First-principles data

AcNbO4 [I41/a]; r2SCAN, of the electrons alone, at long wavelengths; Δn: 0.040; index of refraction: 2.006
AcInO3 [Pnma]; r2SCAN, of the electrons alone, at long wavelengths; Δn: 0.018; index of refraction: 2.095
CeTh6HfO16 [F-43m]; r2SCAN, of the electrons alone, at long wavelengths; Δn: 0.000; index of refraction: 2.190
YSbO3 [P21/c]; r2SCAN, of the electrons alone, at long wavelengths; Δn: 0.100; index of refraction: 2.011
Ba5Sr2O5(O2)2 [I4/mmm]; r2SCAN, of the electrons alone, at long wavelengths; Δn: 0.094; index of refraction: 1.925
calcium ferrite-type CaAl2O4; HSE06, of the electrons alone, at long wavelengths; Δn: 0.010; index of refraction: 1.805 [measured: CaAl2O4 (P21/c): size of the birefringence = 0.02 (single crystal, at 589 nm), refractive index = 1.643 (at 589 nm)]
SrTa2O6 [P-31m]; HSE06, of the electrons alone, at long wavelengths; Δn: 0.267; index of refraction: 1.884
BaPaTaO6 [Pna21]; r2SCAN, of the electrons alone, at long wavelengths; Δn: 0.100; index of refraction: 2.093